| Crystal | Case | Method | Remark | Stiffness matrix element C44 [GPa] | Stiffness matrix element C55 [GPa] | Stiffness matrix element C66 [GPa] |
|---|---|---|---|---|---|---|
| polar Pca2₁ phase of ZrO<sub>2</sub> with 3.12 cat.% Sr and compensating vacancies on 1.56% of O sites | (111)-oriented film, ε = -1% (biaxial), one Zr<sub>31</sub>SrO<sub>63</sub> special quasirandom structure, monodomain, x1 along the long cell axis, x3 along P referenced to fluorite | DFT (r2SCAN) | not checked against measurements | 84 | 81 | 114 |
| polar orthorhombic (Pca21) ZrO2 with Ti on 6.25% of the cation sites | (111) film at -2% biaxial strain, one quasi-random Zr30Ti2O64 cell, single domain, axis 1 the long one and 3 along the polarization as counted from fluorite | DFT (LDA) | not checked against measurements | 88 | 101 | 139 |
| polar orthorhombic (Pca21) HfO2 with Al on 6.25% of the cation sites and compensating vacancies on 1.56% of the O sites, with the dopants filling adjacent cation planes in turn, normal to the polar phase's b axis | stress-free, Hf30Al2O63 cell, single domain, axis 1 the long one and 3 along the polarization as counted from fluorite | hybrid DFT (HSE06) | not checked against measurements | 86 | 58 | 108 |
| polar orthorhombic (Pca21) Hf0.5Zr0.5O2 with Ba on 6.25% of the cation sites and compensating vacancies on 3.12% of the O sites | (111) film at -2% biaxial strain, one quasi-random Hf15Zr15Ba2O62 cell, single domain, axis 1 the long one and 3 along the polarization as counted from fluorite | DFT (LDA) | not checked against measurements | 90 | 89 | 112 |
| polar orthorhombic (Pca21) HfO2 with Yb on 18.8% of the cation sites and compensating vacancies on 4.69% of the O sites | stress-free, one quasi-random Hf26Yb6O61 cell, single domain, axis 1 the long one and 3 along the polarization as counted from fluorite | hybrid DFT (HSE06) | not checked against measurements; the polar phase is strongly distorted; a more distorted form of the stress-free polar phase is lower | 66 | 57 | 86 |
| Y,Ta-codoped polar orthorhombic HfO<sub>2</sub> (Pca2₁) with 12.5% Y and 12.5% Ta on the cation sites | unstressed, one Hf<sub>24</sub>Y<sub>4</sub>Ta<sub>4</sub>O<sub>64</sub> special quasi-random structure, single-domain, long axis labelled 1, positive 3 along the polarization relative to the fluorite parent phase | DFT (r2SCAN) | not checked against measurements | 90 | 82 | 125 |
| polar Pca2₁ phase of Hf<sub>0.5</sub>Zr<sub>0.5</sub>O<sub>2</sub> with 6.25 cat.% Ho and compensating vacancies on 1.56% of O sites | unstressed, one Hf<sub>15</sub>Zr<sub>15</sub>Ho<sub>2</sub>O<sub>63</sub> special quasi-random structure, single-domain, long axis labelled 1, positive 3 along the polarization relative to the fluorite parent phase | DFT (r2SCAN) | not checked against measurements | 85 | 77 | 114 |
| polar Pca2₁ phase of Hf<sub>0.5</sub>Zr<sub>0.5</sub>O<sub>2</sub> with 3.12 cat.% Ca and compensating vacancies on 1.56% of O sites | (001)-oriented film, ε = +2% (biaxial), one Zr<sub>16</sub>Hf<sub>15</sub>CaO<sub>63</sub> special quasirandom structure, monodomain, x1 along the long cell axis, x3 along P referenced to fluorite | DFT (r2SCAN) | not checked against measurements | 80 | 56 | 92 |
| polar orthorhombic (Pca21) HfO2 with Ca on 3.12% of the cation sites and compensating vacancies on 1.56% of the O sites | (001) film at -3% biaxial strain, one quasi-random Hf31CaO63 cell, single domain, axis 1 the long one and 3 along the polarization as counted from fluorite | DFT (r2SCAN) | not checked against measurements | 98 | 102 | 148 |
| Gd,Ta-codoped polar orthorhombic HfO<sub>2</sub> (Pca2₁) with 12.5% Gd and 12.5% Ta on the cation sites | unstressed, one Hf<sub>24</sub>Gd<sub>4</sub>Ta<sub>4</sub>O<sub>64</sub> special quasi-random structure, single-domain, long axis labelled 1, positive 3 along the polarization relative to the fluorite parent phase | hybrid DFT (HSE06) | not checked against measurements | 90 | 74 | 120 |
| polar Pca2₁ phase of HfO<sub>2</sub> with 6.25 cat.% Dy and compensating vacancies on 1.56% of O sites | unstressed, one Hf<sub>30</sub>Dy<sub>2</sub>O<sub>63</sub> special quasi-random structure, single-domain, long axis labelled 1, positive 3 along the polarization relative to the fluorite parent phase | DFT (r2SCAN) | not checked against measurements | 90 | 80 | 120 |
| polar Pca2₁ phase of HfO<sub>2</sub> with 6.25 cat.% Lu and compensating vacancies on 1.56% of O sites | unstressed, one Hf<sub>30</sub>Lu<sub>2</sub>O<sub>63</sub> special quasi-random structure, single-domain, long axis labelled 1, positive 3 along the polarization relative to the fluorite parent phase | DFT (LDA) | not checked against measurements | 90 | 91 | 129 |